DFT results

Calculations on tetragonal Sc2CN [P4/mmm] with PBE yield a density of 3.967 g/cm^3, a mean NN distance of 2.294 Å, a N–neighbour distance averaged over the 6 closest atoms of 2.298 Å and a C–neighbour distance averaged over the 6 closest atoms of 2.298 Å. Calculations on YSc7In4N12 [I4mm] with r2SCAN yield a density of 5.887 g/cm^3, a mean NN distance of 2.251 Å, a cell length a of 4.587 Å, a lattice constant c of 27.65 Å, a Sc–neighbour distance averaged over the 6 closest atoms of 2.284 Å and an Y–neighbour distance averaged over the 6 closest atoms of 2.333 Å. With PBE, we obtain for monoclinic Pb2Ge2TeSe3 [Cm] a density of 6.475 g/cm^3, a mean NN distance of 2.762 Å, a cell length a of 8.744 Å, a b of 8.559 Å, a lattice constant c of 6.333 Å and a β (conventional cell) of 90.01 degrees. Calculations on monoclinic Bi4Sb4Se5STe6 [Pm] with PBE+D3(BJ) yield a density of 7.072 g/cm^3, a mean NN distance of 2.959 Å, a cell length a of 7.267 Å, a b of 4.195 Å, a lattice constant c of 19.53 Å and a β (conventional cell) of 97.16 degrees. Calculations on monoclinic Sn2Sb2Se2Te3 [Cm] with PBEsol yield a density of 6.165 g/cm^3, a mean NN distance of 2.870 Å, a cell length a of 13.43 Å, a b of 6.019 Å, a lattice constant c of 9.456 Å and a β (conventional cell) of 133.9 degrees. Calculations on HfTiTa2Si8 [Cm] with r2SCAN yield a density of 7.487 g/cm^3, a mean NN distance of 2.509 Å, a cell length a of 14.09 Å, a b of 3.566 Å, a lattice constant c of 7.179 Å and a β (conventional cell) of 90.03 degrees. Calculations on orthorhombic ZnCd3As8 [C222] with PBEsol yield a density of 5.877 g/cm^3, a mean NN distance of 2.510 Å, a cell length a of 10.98 Å, a b of 11.25 Å, a lattice constant c of 4.583 Å and a Cd–neighbour distance averaged over the 4 closest atoms of 2.688 Å. With r2SCAN, we obtain for GaAl2In2Sb5 [Cm] a density of 5.069 g/cm^3, a mean NN distance of 2.701 Å, a cell length a of 23.21 Å, a b of 4.468 Å, a lattice constant c of 6.319 Å and a β (conventional cell) of 105.8 degrees. Calculations on tetragonal Th4As3PTe4 [I-42m] with r2SCAN yield a density of 8.552 g/cm^3, a mean NN distance of 3.087 Å, a cell length a of 6.108 Å, a lattice constant c of 17.64 Å, an As–neighbour distance averaged over the 8 closest atoms of 3.038 Å and a P–neighbour distance averaged over the 8 closest atoms of 3.020 Å. When AgGaTe2 (I-42d) is measured, the density is 6.05 g/cm³ (chalcopyrite, X-ray) and a = 6.301, c = 11.96 Å (chalcopyrite, 298 K). Calculations on tetragonal AgGaTe2 [I-42d] with PBEsol yield a density of 6.024 g/cm^3, a mean NN distance of 2.663 Å, a cell length a of 6.270 Å, a lattice constant c of 12.14 Å and a Ga–neighbour distance averaged over the 4 closest atoms of 2.638 Å. With LDA, we obtain for cubic CsK3Cl4 [Im-3m] a density of 3.097 g/cm^3, a mean NN distance of 3.244 Å, a cell length a of 7.491 Å, a Cs–neighbour distance averaged over the 8 closest atoms of 3.244 Å and a K–neighbour distance averaged over the 8 closest atoms of 3.244 Å. Calculations on orthorhombic BeCdHg2Zn4Se4Te4 [Fmm2] with PBEsol yield a density of 6.319 g/cm^3, a mean NN distance of 2.480 Å, a cell length a of 8.443 Å, a b of 16.95 Å, a lattice constant c of 11.83 Å and a Cd–neighbour distance averaged over the 4 closest atoms of 2.696 Å. With PBEsol, we obtain for orthorhombic Mn4Co2CuAuAl8 [Fmmm] a density of 6.649 g/cm^3, a mean NN distance of 2.517 Å, a cell length a of 5.638 Å, a b of 11.24 Å, a lattice constant c of 12.83 Å and an Au–neighbour distance averaged over the 12 closest atoms of 2.677 Å. With PBE, we obtain for monoclinic InSbY3Al3N8 [Pm] a density of 5.051 g/cm^3, a mean NN distance of 2.005 Å, a cell length a of 6.167 Å, a b of 3.384 Å, a lattice constant c of 10.97 Å and a β (conventional cell) of 90.39 degrees. With r2SCAN+D3(BJ), we obtain for triclinic Hf2S2TeSe [P-1] a density of 6.822 g/cm^3, a mean NN distance of 2.602 Å, a cell length a of 7.244 Å, a b of 7.455 Å, a lattice constant c of 7.456 Å and a Se–neighbour distance averaged over the 3 closest atoms of 2.675 Å. Calculations on orthorhombic HfZr2Ti3NiAl2 [Amm2] with PBEsol yield a density of 6.446 g/cm^3, a mean NN distance of 2.666 Å, a cell length a of 3.165 Å, a b of 13.20 Å, a lattice constant c of 7.611 Å and a Hf–neighbour distance averaged over the 2 closest atoms of 2.841 Å. Calculations on tetragonal MgZnO2 [P-4m2] with PBE yield a density of 4.125 g/cm^3, a mean NN distance of 1.991 Å, a Zn–neighbour distance averaged over the 4 closest atoms of 2.007 Å and a Mg–neighbour distance averaged over the 4 closest atoms of 1.986 Å. Calculations on monoclinic Na2SnO3 [C2/c] with PBEsol yield a density of 4.851 g/cm^3, a mean NN distance of 2.178 Å, a cell length a of 5.546 Å, a b of 9.614 Å, a lattice constant c of 11.09 Å and a β (conventional cell) of 99.80 degrees. With PBE, we obtain for orthorhombic TiGe2O6 [C222] a density of 2.946 g/cm^3, a cell length a of 5.454 Å, a b of 9.810 Å, a lattice constant c of 6.091 Å and a Ti–neighbour distance averaged over the 4 closest atoms of 1.811 Å. Calculations on Hg3Sb2S2Cl8 [C2/m] with r2SCAN+D3(BJ) yield a density of 4.967 g/cm^3, a mean NN distance of 2.505 Å, a cell length a of 12.97 Å, a b of 7.432 Å, a lattice constant c of 9.134 Å and a β (conventional cell) of 115.1 degrees. With PBE, we obtain for RuOs [C2/m] a density of 17.25 g/cm^3, a mean NN distance of 2.666 Å, a cell length a of 9.853 Å, a b of 2.737 Å, a lattice constant c of 4.744 Å and a β (conventional cell) of 118.8 degrees. Calculations on tetragonal SiGe5N8 [I-4] with PBEsol yield a density of 5.434 g/cm^3, a mean NN distance of 1.806 Å, a cell length a of 6.770 Å, a lattice constant c of 6.711 Å, a Ge–neighbour distance averaged over the 4 closest atoms of 1.845 Å and a Si–neighbour distance averaged over the 4 closest atoms of 1.756 Å. Calculations on In4AsP3 [Amm2] with PBE yield a density of 4.787 g/cm^3, a mean NN distance of 2.591 Å, a cell length a of 4.258 Å, a b of 8.511 Å, a lattice constant c of 12.01 Å and a P–neighbour distance averaged over the 4 closest atoms of 2.591 Å. Calculations on tetragonal TiCo [P4/mmm] with PBEsol yield a density of 7.016 g/cm^3, a mean NN distance of 2.542 Å, a Ti–neighbour distance averaged over the 12 closest atoms of 2.672 Å and a Co–neighbour distance averaged over the 12 closest atoms of 2.672 Å. Calculations on rhombohedral TiBiAlRuO6 [R3] with PBE yield a density of 6.984 g/cm^3, a mean NN distance of 1.964 Å, a cell length a of 5.140 Å, a lattice constant c of 14.99 Å, a Ru–neighbour distance averaged over the 6 closest atoms of 2.167 Å and an Al–neighbour distance averaged over the 6 closest atoms of 1.934 Å. Calculations on Cs2NiPd2Se4 [Fmmm] with PBE yield a density of 5.180 g/cm^3, a mean NN distance of 2.695 Å, a cell length a of 6.661 Å, a b of 10.89 Å, a lattice constant c of 15.08 Å and a Ni–neighbour distance averaged over the 4 closest atoms of 2.343 Å. Calculations on YScTa2O8 [P2] with PBEsol yield a density of 7.148 g/cm^3, a mean NN distance of 1.965 Å, a cell length a of 4.961 Å, a b of 5.652 Å, a lattice constant c of 5.178 Å and a β (conventional cell) of 93.41 degrees. With PBE, we obtain for cubic Si4GeC3 [P-43m] a density of 3.544 g/cm^3, a mean NN distance of 2.009 Å, a cell length a of 4.696 Å, a Ge–neighbour distance averaged over the 4 closest atoms of 2.225 Å and a C–neighbour distance averaged over the 4 closest atoms of 1.978 Å. With PBEsol, we obtain for Si4Ge3C [P-43m] a density of 3.929 g/cm^3, a mean NN distance of 2.148 Å, a cell length a of 5.249 Å, a C–neighbour distance averaged over the 4 closest atoms of 2.013 Å and a Ge–neighbour distance averaged over the 4 closest atoms of 2.372 Å. With r2SCAN, we obtain for cubic PdSeS [P213] a density of 6.410 g/cm^3, a mean NN distance of 2.320 Å, a cell length a of 6.085 Å, a Se–neighbour distance averaged over the 4 closest atoms of 2.509 Å and a S–neighbour distance averaged over the 4 closest atoms of 2.451 Å. Calculations on triclinic Cs4Mg2SbAsI2 [P1] with LDA yield a density of 4.114 g/cm^3, a mean NN distance of 3.085 Å, an As–neighbour distance averaged over the 2 closest atoms of 2.507 Å and a Sb–neighbour distance averaged over the 2 closest atoms of 2.725 Å. Calculations on monoclinic SnGeSb4S8 [Cm] with rev-vdW-DF2 yield a density of 4.634 g/cm^3, a mean NN distance of 2.663 Å, a cell length a of 25.47 Å, a b of 3.904 Å, a lattice constant c of 6.766 Å and a β (conventional cell) of 95.14 degrees.